{"compound": "monoclinic ordered ZnTe0.5S0.5", "space_group": "Cm, monoclinic", "method": "r2SCAN meta-GGA", "remark": "signs depend on the cell's orientation", "piezoelectric strain coefficient (d11) [pC/N]": -0.1, "piezoelectric strain coefficient (d12) [pC/N]": 0.1, "piezoelectric strain coefficient (d13) [pC/N]": 0.3, "piezoelectric strain coefficient (d15) [pC/N]": 0.0, "piezoelectric strain coefficient (d24) [pC/N]": 0.9, "piezoelectric strain coefficient (d26) [pC/N]": 0.4}
{"compound": "sulvanite-type copper niobium sulfide", "method": "r2SCAN meta-GGA", "remark": "signs depend on the cell's orientation", "piezoelectric strain coefficient (d14) [pC/N]": -4.9}
{"compound": "orthorhombic Co2Sr3O5Cl2", "space_group": "Imm2, orthorhombic", "method": "r²SCAN+U and HSE06", "remark": "signs depend on the cell's orientation", "piezoelectric strain coefficient (d15) [pC/N]": 3.8, "piezoelectric strain coefficient (d24) [pC/N]": -7.3, "piezoelectric strain coefficient (d31) [pC/N]": 1.6, "piezoelectric strain coefficient (d32) [pC/N]": -7.7, "piezoelectric strain coefficient (d33) [pC/N]": 8.5}
{"compound": "tetragonal InGeSbO6", "space_group": "P42nm, tetragonal", "method": "r2SCAN meta-GGA", "remark": "signs depend on the cell's orientation", "piezoelectric strain coefficient (d15) [pC/N]": 1.4, "piezoelectric strain coefficient (d31) [pC/N]": 0.2, "piezoelectric strain coefficient (d33) [pC/N]": -0.2}
{"compound": "BaNdGaO4", "space_group": "P212121", "method": "r2SCAN meta-GGA", "remark": "signs depend on the cell's orientation", "piezoelectric strain coefficient (d14) [pC/N]": 0.2, "piezoelectric strain coefficient (d25) [pC/N]": -0.3, "piezoelectric strain coefficient (d36) [pC/N]": 3.1}
{"compound": "rhombohedral La4Ba3O9", "space_group": "R3, rhombohedral", "method": "r2SCAN meta-GGA", "remark": "signs depend on the cell's orientation", "piezoelectric strain coefficient (d11) [pC/N]": 2.6, "piezoelectric strain coefficient (d14) [pC/N]": 5.4, "piezoelectric strain coefficient (d15) [pC/N]": -8.7, "piezoelectric strain coefficient (d22) [pC/N]": -0.2, "piezoelectric strain coefficient (d31) [pC/N]": 2.2, "piezoelectric strain coefficient (d33) [pC/N]": -8.0}
{"compound": "Na3SbS3", "space_group": "P213", "method": "r2SCAN meta-GGA", "remark": "signs depend on the cell's orientation", "piezoelectric strain coefficient (d14) [pC/N]": 11.0}
{"compound": "orthorhombic AgYSe2", "space_group": "P212121, orthorhombic", "method": "r2SCAN meta-GGA", "remark": "signs depend on the cell's orientation", "piezoelectric strain coefficient (d14) [pC/N]": 1.4, "piezoelectric strain coefficient (d25) [pC/N]": -1.4, "piezoelectric strain coefficient (d36) [pC/N]": -5.1}
{"compound": "triclinic Al2ZnTe3Se", "space_group": "P1, triclinic", "method": "r²SCAN+rVV10 and r²SCAN", "remark": "signs depend on the cell's orientation", "piezoelectric strain coefficient (d31) [pC/N]": -0.1, "piezoelectric strain coefficient (d32) [pC/N]": -0.4, "piezoelectric strain coefficient (d33) [pC/N]": 0.5, "piezoelectric strain coefficient (d34) [pC/N]": -0.5, "piezoelectric strain coefficient (d35) [pC/N]": 0.1, "piezoelectric strain coefficient (d36) [pC/N]": 2.4}
{"compound": "K3BiS3", "space_group": "P213", "method": "r²SCAN+rVV10 and r²SCAN", "remark": "signs depend on the cell's orientation", "piezoelectric strain coefficient (d14) [pC/N]": 4.0}
{"compound": "triclinic Ta3Bi7O18", "space_group": "P1, triclinic", "method": "r2SCAN meta-GGA", "remark": "signs depend on the cell's orientation", "piezoelectric strain coefficient (d31) [pC/N]": -2.1, "piezoelectric strain coefficient (d32) [pC/N]": -2.2, "piezoelectric strain coefficient (d33) [pC/N]": 2.6, "piezoelectric strain coefficient (d34) [pC/N]": -2.4, "piezoelectric strain coefficient (d35) [pC/N]": 2.7, "piezoelectric strain coefficient (d36) [pC/N]": 5.5}
{"compound": "orthorhombic ordered Mg0.5Hg0.5S", "space_group": "Pna21, orthorhombic", "method": "r2SCAN meta-GGA", "remark": "signs depend on the cell's orientation", "piezoelectric strain coefficient (d15) [pC/N]": -20.1, "piezoelectric strain coefficient (d24) [pC/N]": -17.2, "piezoelectric strain coefficient (d31) [pC/N]": -5.8, "piezoelectric strain coefficient (d32) [pC/N]": -5.6, "piezoelectric strain coefficient (d33) [pC/N]": 10.2}
{"compound": "monoclinic TiZr2Pb3O9", "space_group": "Cm, monoclinic", "method": "r2SCAN meta-GGA", "remark": "signs depend on the cell's orientation", "piezoelectric strain coefficient (d31) [pC/N]": 47.1, "piezoelectric strain coefficient (d32) [pC/N]": 5.8, "piezoelectric strain coefficient (d33) [pC/N]": -52.2, "piezoelectric strain coefficient (d35) [pC/N]": 36.0}
{"compound": "rhombohedral Al4ZnAs4Se", "space_group": "R3m, rhombohedral", "method": "r2SCAN meta-GGA", "remark": "signs depend on the cell's orientation", "piezoelectric strain coefficient (d15) [pC/N]": 1.0, "piezoelectric strain coefficient (d22) [pC/N]": 0.5, "piezoelectric strain coefficient (d31) [pC/N]": 0.4, "piezoelectric strain coefficient (d33) [pC/N]": -0.2}
{"compound": "Hf7TiO16", "space_group": "P1", "method": "r2SCAN meta-GGA", "remark": "signs depend on the cell's orientation", "piezoelectric strain coefficient (d11) [pC/N]": 4.9, "piezoelectric strain coefficient (d12) [pC/N]": -6.9, "piezoelectric strain coefficient (d13) [pC/N]": -8.3, "piezoelectric strain coefficient (d14) [pC/N]": -10.5, "piezoelectric strain coefficient (d15) [pC/N]": 7.8, "piezoelectric strain coefficient (d16) [pC/N]": 0.0}
{"compound": "monoclinic HgCu2SiSe2S2", "space_group": "C2, monoclinic", "method": "r2SCAN meta-GGA", "remark": "signs depend on the cell's orientation", "piezoelectric strain coefficient (d34) [pC/N]": -5.1, "piezoelectric strain coefficient (d36) [pC/N]": -11.1}
{"compound": "kurgantaite SrCaB5O9Cl·H2O", "method": "r2SCAN meta-GGA", "remark": "signs depend on the cell's orientation", "piezoelectric strain coefficient (d31) [pC/N]": -1.8, "piezoelectric strain coefficient (d32) [pC/N]": -1.3, "piezoelectric strain coefficient (d33) [pC/N]": 6.8, "piezoelectric strain coefficient (d34) [pC/N]": -4.2, "piezoelectric strain coefficient (d35) [pC/N]": 2.2, "piezoelectric strain coefficient (d36) [pC/N]": -1.2}
{"compound": "tetragonal MoGaMnO6", "space_group": "P42nm, tetragonal", "method": "r²SCAN+U and HSE06", "remark": "signs depend on the cell's orientation", "piezoelectric strain coefficient (d15) [pC/N]": -2.2, "piezoelectric strain coefficient (d31) [pC/N]": -0.5, "piezoelectric strain coefficient (d33) [pC/N]": 0.4}
{"compound": "Ag2ZnSiS4", "space_group": "Pc", "method": "r2SCAN meta-GGA", "remark": "signs depend on the cell's orientation", "piezoelectric strain coefficient (d31) [pC/N]": 0.0, "piezoelectric strain coefficient (d32) [pC/N]": -0.6, "piezoelectric strain coefficient (d33) [pC/N]": 0.7, "piezoelectric strain coefficient (d35) [pC/N]": 8.3}
{"compound": "MgZn4S5", "space_group": "P3m1", "method": "r2SCAN meta-GGA", "remark": "signs depend on the cell's orientation", "piezoelectric strain coefficient (d15) [pC/N]": 6.4, "piezoelectric strain coefficient (d22) [pC/N]": 0.8, "piezoelectric strain coefficient (d31) [pC/N]": 1.6, "piezoelectric strain coefficient (d33) [pC/N]": -2.7}
{"compound": "MgHg3Te4", "space_group": "I-42m", "method": "r²SCAN+rVV10 and r²SCAN", "remark": "signs depend on the cell's orientation", "piezoelectric strain coefficient (d14) [pC/N]": 4.7, "piezoelectric strain coefficient (d36) [pC/N]": 4.8}
{"compound": "monoclinic Co2K3F7", "space_group": "C2, monoclinic", "method": "r²SCAN+U and HSE06", "remark": "signs depend on the cell's orientation", "piezoelectric strain coefficient (d14) [pC/N]": -0.1, "piezoelectric strain coefficient (d16) [pC/N]": -0.2, "piezoelectric strain coefficient (d21) [pC/N]": -0.1, "piezoelectric strain coefficient (d22) [pC/N]": 0.3, "piezoelectric strain coefficient (d23) [pC/N]": -0.1, "piezoelectric strain coefficient (d25) [pC/N]": -0.3}
{"compound": "InGaS3", "space_group": "P61", "method": "r2SCAN meta-GGA", "remark": "signs depend on the cell's orientation", "piezoelectric strain coefficient (d14) [pC/N]": -0.4, "piezoelectric strain coefficient (d15) [pC/N]": 1.6, "piezoelectric strain coefficient (d31) [pC/N]": 0.4, "piezoelectric strain coefficient (d33) [pC/N]": -1.2}
{"compound": "Co3Sb4O6F6", "space_group": "R3", "method": "r²SCAN+U and HSE06", "remark": "signs depend on the cell's orientation", "piezoelectric strain coefficient (d11) [pC/N]": 1.9, "piezoelectric strain coefficient (d14) [pC/N]": -3.2, "piezoelectric strain coefficient (d15) [pC/N]": -15.2, "piezoelectric strain coefficient (d22) [pC/N]": 8.3, "piezoelectric strain coefficient (d31) [pC/N]": -4.6, "piezoelectric strain coefficient (d33) [pC/N]": 8.7}
{"compound": "CuZn2GaS4", "space_group": "I-42m", "method": "r2SCAN meta-GGA", "remark": "signs depend on the cell's orientation", "piezoelectric strain coefficient (d14) [pC/N]": -2.3, "piezoelectric strain coefficient (d36) [pC/N]": -2.1}
{"compound": "orthorhombic ordered ZnTe0.8S0.2", "space_group": "Imm2, orthorhombic", "method": "r²SCAN+rVV10 and r²SCAN", "remark": "signs depend on the cell's orientation", "piezoelectric strain coefficient (d15) [pC/N]": 1.4, "piezoelectric strain coefficient (d24) [pC/N]": -0.8, "piezoelectric strain coefficient (d31) [pC/N]": 0.7, "piezoelectric strain coefficient (d32) [pC/N]": -0.7, "piezoelectric strain coefficient (d33) [pC/N]": 0.6}
{"compound": "monoclinic Ag2BaSiSe2S2", "space_group": "C2, monoclinic", "method": "r²SCAN+rVV10 and r²SCAN", "remark": "signs depend on the cell's orientation", "piezoelectric strain coefficient (d34) [pC/N]": -0.4, "piezoelectric strain coefficient (d36) [pC/N]": -2.4}
{"compound": "wurtzite-stannite ZnAg2GeS4", "method": "r2SCAN meta-GGA", "remark": "signs depend on the cell's orientation", "piezoelectric strain coefficient (d15) [pC/N]": -7.0, "piezoelectric strain coefficient (d24) [pC/N]": -13.8, "piezoelectric strain coefficient (d31) [pC/N]": -0.7, "piezoelectric strain coefficient (d32) [pC/N]": -4.6, "piezoelectric strain coefficient (d33) [pC/N]": 5.0}
{"compound": "alpha-Pb3V2O8", "space_group": "C2", "method": "r2SCAN meta-GGA", "remark": "signs depend on the cell's orientation", "piezoelectric strain coefficient (d14) [pC/N]": 15.8, "piezoelectric strain coefficient (d16) [pC/N]": -38.1, "piezoelectric strain coefficient (d21) [pC/N]": -10.4, "piezoelectric strain coefficient (d22) [pC/N]": -31.2, "piezoelectric strain coefficient (d23) [pC/N]": 3.4, "piezoelectric strain coefficient (d25) [pC/N]": -8.5}
{"compound": "rhombohedral VInMg2O6", "space_group": "R3, rhombohedral", "method": "r2SCAN meta-GGA", "remark": "signs depend on the cell's orientation", "piezoelectric strain coefficient (d11) [pC/N]": -3.9, "piezoelectric strain coefficient (d14) [pC/N]": 8.8, "piezoelectric strain coefficient (d15) [pC/N]": 29.8, "piezoelectric strain coefficient (d22) [pC/N]": 7.2, "piezoelectric strain coefficient (d31) [pC/N]": 1.7, "piezoelectric strain coefficient (d33) [pC/N]": 3.6}
{"compound": "tetragonal AlGaZnSe4", "space_group": "I-4, tetragonal", "method": "r2SCAN meta-GGA", "remark": "signs depend on the cell's orientation", "piezoelectric strain coefficient (d14) [pC/N]": 1.7, "piezoelectric strain coefficient (d15) [pC/N]": 0.3, "piezoelectric strain coefficient (d31) [pC/N]": 0.2, "piezoelectric strain coefficient (d36) [pC/N]": 2.4}
{"compound": "Ga3AsTeSe2", "space_group": "Cm", "method": "r²SCAN+rVV10 and r²SCAN", "remark": "signs depend on the cell's orientation", "piezoelectric strain coefficient (d31) [pC/N]": -0.2, "piezoelectric strain coefficient (d32) [pC/N]": 1.8, "piezoelectric strain coefficient (d33) [pC/N]": 0.8, "piezoelectric strain coefficient (d35) [pC/N]": -2.1}